Task: estimate the r2SCAN+D3(BJ) result for Y4SeS3Cl4 (Fmm2, no. 42).
Answer: formation energy -2.56 eV per atom